Calculated properties

According to HSE06 ΔSCF on r²SCAN+rVV10 geometries, a surface Hf atom (bonded to 6 O, and to N of the adsorbate; 1.8 Å below the adsorbate-free surface's top heavy atom) beside intact adsorbed NH3 on (-111)-oriented monoclinic HfO2 after surface hydroxylation (2.3 × 10¹⁴ terminal and 2.3 × 10¹⁴ bridging OH groups/cm²) (0.76 nm⁻² coverage) (remark: its lab check passed, but had no case like this; its calibration, in a metal, may not carry over; less sure for a transition metal in a compound) has a Hf 4f7/2 binding energy (referenced to the vacuum level of the adsorbate-free surface, calibrated to one measured line) of 21.44 eV.